Calculated properties

OFR2 predicts that Co2Hf2InIr2Pb in No. 115 has a net magnetic moment μ of 0.4 μB/atom.